DFT results

With HSE06 on r2SCAN+rVV10 geometries, we obtain for N-doped antipolar Pbca HfO<sub>2</sub> (3.12% of anion sites) with charge-compensating vacancies on 1.56% of the O sites (Hf<sub>32</sub>O<sub>61</sub>N<sub>2</sub> cell, energetically most favorable orientation of this phase when held to the polar phase's (001) plane at 0% equibiaxial strain) (remark: not checked against measurements) a highest occupied state relative to that of the polar Pca2_1 film (anion alignment) of 0.06 eV and a conduction-band offset relative to the polar Pca21 film (anion-aligned) of -0.04 eV.